Computed values

formula; system; method; remark; ¹⁷O isotropic hyperfine coupling constant [MHz]; electron–nuclear dipolar coupling constant T for ¹⁷O (A∥ = A_iso + 2T) [MHz]
baddeleyite-type HfO2; Cu at an interstitial site next to Hf-site Mg, charge 0, spin 1/2, about C1 symmetry, nucleus: O with 1 Cu at 1.91 Å, 2 Hf at 2.07 to 2.16 Å and 1 Mg at 2.14 Å, 1.91 Å from the atom with the most spin; r2SCAN on HSE06 geometries; in a test radical the isotropic part was over 25% off the all-electron value; -46.9; -17.1